Calculated properties

crystal & case & functional & remark & result \\
\hline
Si(100)-(2×1), with one F on each dimer atom & etch step (*Si)2SiF2 + Cl2(g) → (*Si)SiClF2 + *SiCl (Cl2 breaking the Si-Si back bond; once the site has reacted with 1 F2), 1.18 nm² cell & HSE06-D3(BJ)//r²SCAN+rVV10 with a ωB97M-V cluster correction & r2SCAN+rVV10 missed its lab check on barriers; a lower path may exist; for an etchant aimed at that atom, though a free one may go elsewhere; the molecule's second half may instead land elsewhere or escape & reverse barrier 3.75 eV \\
SiO$_{2}$/Si$_{0.5}$Ge$_{0.5}$(001) strained to Si & Si dangling bond (backed by two Si and one Ge, a centre of the Pb family) near the interface, 0.9 Å into the Si0.5Ge0.5 from interface 1, total charge 0, reaction: Si• + H2O → Si-OH + H & r²SCAN+rVV10 & one path at one site in one model; the bonds that change differ from those named; the released atom ends up bonded, not free; may include a change elsewhere in the stack; not checked against measurements & reverse barrier 1.12 eV \\
unpassivated Au(111) surface & reaction WF6 → WF5* + F* (dissociative adsorption), surface cell area 1.16 nm² & rev-vdW-DF2//r²SCAN+rVV10 & r2SCAN+rVV10 missed its lab check on barriers; a structure isn't fully relaxed & reverse barrier 0.07 eV \\
a Si dangling bond (backed by three C) near the interface of SiO2 on 4H-SiC(11-20) & 0.8 Å into the 4H-SiC from interface 1, total charge 0, reaction: Si-H + H′2 → Si-H′ + HH′ & HISS & one path at one site in one model; an end point may not be fully relaxed; the products have a lower arrangement; the same calculation in HSE06 missed its lab check & reverse barrier 2.68 eV; reaction energy (final less initial state) 0.10 eV \\
AlN(10$\bar{1}$0) slab, otherwise clean & reaction N2H4(g) + H* → N2H3* + H2(g) (exchange with a surface group; the molecule's H atom bonds to the surface group's H atom, and the rest of the molecule stays on the surface) at a surface Al atom, 1.23 nm² surface cell & rev-vdW-DF2//r²SCAN+rVV10 & not checked against measurements; a higher saddle may lie on the way; the barrier may be largely the molecule's release from another site; the saddle covers only a later part of the step; the saddle covers only part of the step; the saddle may be that of another motion & reverse barrier (from the adsorbed products) 0.04 eV \\
a Si dangling bond (backed by two Si and one O) near the interface of HfO2 on Si(001) & 0.4 Å into the Si from interface 1, the upper (001) face of Si against HfO2, total charge +1, reaction: Si-H → bare Si + H in a nearby bond & DFT (r2SCAN) & one path at one site in one model; the same calculation in HSE06 missed its lab check & reverse barrier 0.85 eV \\
a Ge dangling bond (backed by two Si and one Ge) near the interface of SiO2 on relaxed Si0.75Ge0.25(001) & 1.4 Å into the Si0.75Ge0.25 from interface 1, total charge 0, reaction: Ge• + H2O → Ge-OH + H & RPBE & one path at one site in one model; the released atom ends up bonded, not free; more than one step, with one saddle converged; the products have a lower arrangement; not checked against measurements & reverse barrier 0.61 eV \\
oxygen vacancy near the interface of germanium (001) with GeO$_{2}$ & 0.6 Å into the amorphous GeO2 from interface 1, total charge 0, reaction: among the atoms of Ge-Ge + NH3, a step that breaks N-H and forms Ge-H & r²SCAN+rVV10 & one path at one site in one model; a more direct path may be much lower; an end point may not be fully relaxed; not checked against measurements & reverse barrier 0.34 eV \\
a-Si$_{2}$N$_{2}$O with coverages of 1.7 nm⁻² for NH$_{2}$, 3.4 nm⁻² for OH and 3.4 nm⁻² for NH & etch step (*O)Si(OH)3 + H2O(g) + H2O(g) → *OH + H2O(g) + Si(OH)4(g) (H2O breaking the last Si-O back bond, with a second H2O as the proton's relay; once the site has reacted with 2 H2O), Si site with initial Si-O bond lengths of 1.62, 1.63, 1.63 and 1.68 Å, cleavage of the 1.68 Å bond, 1.18 nm² surface cell & rev-vdW-DF2//r²SCAN+rVV10 & r2SCAN+rVV10 missed its lab check on barriers; a higher saddle may lie on the way; its edge-sharing tetrahedra may be unusually reactive; one patch of a glass that a learned potential made; one site of one small amorphous model; the saddle covers only a later part of the step; the saddle covers only part of the step; the surface is metastable, as it has a lower form & reverse barrier (from the adsorbed products) 2.13 eV \\
α-cristobalite SiO$_{2}$(101) surface with a single-silanol density of 4.9 nm⁻² & reaction O-Co(C5H5)* + HCOOH → O-Co(O2CH)* + CpH (co-reactant's ligand exchange; following O-H* + CoCp2 → O-Co(C5H5)* + CpH; the grafted Co is bonded to one O and one OH of the surface), surface cell area 1.63 nm² & HSE06-D3(BJ)//r²SCAN+rVV10 & r2SCAN+rVV10 missed its lab check on barriers; a lower path may exist; a spin crossing wasn't calculated; the reference surface isn't in its lowest form & reverse barrier (from the adsorbed products) 0.22 eV \\
β-Si$_{3}$N$_{4}$(0001) with a NH$_{2}$ coverage of 6.0 nm⁻² and a NH coverage of 6.0 nm⁻² & etch step (*N)2(*NH)Si(NH2) + HF(g) + HF(g) → (*N)(*NH)SiF(NH2) + *NH + HF(g) (HF breaking the Si-N back bond (to *N), with a second HF as the proton's relay), surface unit cell of 1.50 nm² & HSE06-D3(BJ)//r²SCAN+rVV10 & r2SCAN+rVV10 missed its lab check on barriers; a higher saddle may lie on the way; the saddle covers only a later part of the step; the saddle covers only part of the step & reverse barrier (from an intermediate) 0.15 eV \\
Ge(100)(2×1)-Br, one Br atop each dimer atom & etch step (*Ge)GeBr3 + F(g) → *Ge• + GeBr3F(g) (F• breaking the last Ge-Ge back bond; once the site has reacted with 2 Br2), surface unit cell of 1.28 nm² & HSE06-D3(BJ)//r²SCAN+rVV10 & this method missed its lab check on barriers; includes the strain of a crowded layer; other bonds change too; semilocal DFT tends to lower or remove radicals' barriers & reverse barrier (from the adsorbed products) 4.71 eV; overall barrier (largest rise from any state to a later one, desorption included) 0.56 eV \\
O vacancy in the near-interface region of amorphous HfO$_{2}$ on a single MoS$_{2}$ layer & 6.1 Å into the amorphous HfO2 from interface 1, total charge +2, reaction: H in the O vacancy + H on a nearby anion → the vacancy + H2 & HISS & one path at one site in one model; the products have a lower arrangement; not checked against measurements & reverse barrier 0.12 eV \\
threefold-coordinated As with a dangling bond, bonded to one As, one Ga and one In, near the interface of Al$_{2}$O$_{3}$ on the As-terminated In$_{0.5}$Ga$_{0.5}$As(001) surface & 1.4 Å into the In0.5Ga0.5As from interface 2, the lower As-terminated (001) face of In0.5Ga0.5As against Al2O3, total charge 0, reaction: among the atoms of As• + H2S, a step that forms As-S & hybrid DFT (HSE06) & one path at one site in one model; a more direct path may be much lower; a doubtful saddle; no saddle lies above both ends; not checked against measurements & reverse barrier 0.32 eV \\
SiO$_{2}$ on (001) silicon & Si dangling bond (backed by three Si, a centre of the Pb family) near the interface, 0.9 Å into the Si from interface 1, total charge 0, reaction: Si-H + H2O → Si-OH + H2 & hybrid DFT (HSE06) & one path at one site in one model; not checked against measurements & reverse barrier 1.95 eV \\
Si2N• center near the Si$_{3}$N$_{4}$/Si(001) interface & 1.6 Å into the amorphous Si3N4 from interface 1, total charge +1, reaction: N-H → bare N + H in a nearby bond & DFT (r2SCAN) & one path at one site in one model; the bonds that change differ from those named; the products have a lower arrangement; a carrier stays in the bands, so the reacting atoms have another charge; not checked against measurements & reverse barrier 0.61 eV; reaction energy (final less initial state) 1.69 eV \\
fluorinated anatase-phase TiO$_{2}$(001) with 4.7 nm⁻² of terminal F & etch step *TiF + HF(g) → *TiF-F + H (on 1 O) (HF splitting its H-F bond), surface unit cell of 1.28 nm² & HSE06-D3(BJ)//r²SCAN+rVV10 & not checked against measurements; a higher saddle may lie on the way; the saddle covers only a later part of the step; the saddle covers only part of the step & reverse barrier 0.74 eV \\
fluorinated bixbyite In2O3(111), with 3.4 F per nm² & ligand transfer F* + Ga(NMe2)3 → NMe2* + GaF(NMe2)2, which hands NMe2 to a top In atom (originally bonded to 3 O and 3 F), 1.78 nm² cell & r²SCAN+rVV10 & this method missed its lab check on barriers; a higher saddle may lie on the way; its electronic state is in doubt & reverse barrier (from the adsorbed products) 0.40 eV \\
clean m-HfO$_{2}$(001) & etch step *HfBr2 + HBr(g) → *HfBr2-Br + H (on 1 O), where Br is shared with Hf (HBr splitting its H-Br bond; once the site has reacted with 2 HBr), surface unit cell of 1.06 nm² & HSE06-D3(BJ)//r²SCAN+rVV10 & not checked against measurements; other bonds change too; the product isn't quite the equation's; the surface is metastable, as it has a lower form & reverse barrier 1.17 eV \\
GaN(0001), with three Cl for every four top Ga atoms & ligand transfer Cl* + HCOOH → HCOO* + HCl, which hands HCOO to a top Ga atom (originally bonded to 3 N and 2 Cl), 1.05 nm² cell & ωB97M-V//r²SCAN+rVV10 & r2SCAN+rVV10 missed its lab check on barriers; a higher saddle may lie on the way; other bonds change too; the polar slab has an unscreened field & reverse barrier (from the adsorbed products) -0.03 eV \\
an O vacancy near the interface of amorphous La2O3 on amorphous SiO2 & 5.9 Å into the amorphous SiO2 from interface 1, total charge +1, reaction: Si-H-Si → Si-Si + H on a nearby anion & DFT (r2SCAN) & one path at one site in one model; the products have a lower arrangement; not checked against measurements & reverse barrier 1.16 eV; reaction energy (final less initial state) 1.23 eV \\
O vacancy near the amorphous HfO$_{2}$/amorphous SiO$_{2}$ interface & 0.6 Å into the amorphous HfO2 from interface 2, total charge +2, reaction: H in the O vacancy + H on a nearby anion → the vacancy + H2 & hybrid DFT (HSE06) & one path at one site in one model; may include a change elsewhere in the stack; the products have a lower arrangement; not checked against measurements & reverse barrier 1.09 eV \\
Ge_2Si≡Ge• near SiO$_{2}$ on relaxed Si$_{0.25}$Ge$_{0.75}$(001) & 0.5 Å into the Si0.25Ge0.75 from interface 2, total charge 0, reaction: Ge-H + HF → Ge-F + H2 & hybrid DFT (HSE06) & one path at one site in one model; the products have a lower arrangement; not checked against measurements & reverse barrier 1.07 eV; reaction energy (final less initial state) 0.63 eV \\
unpassivated Al(111) surface & reaction MoO2Cl2 → MoOCl2* + O* (dissociative adsorption), surface cell area 1.10 nm² & rev-vdW-DF2//r²SCAN+rVV10 & r2SCAN+rVV10 missed its lab check on barriers; a barrierless path may exist; a higher saddle may lie on the way; a lower path may exist; other bonds change too; the saddle covers only a later part of the step; the saddle covers only part of the step & reverse barrier 1.13 eV \\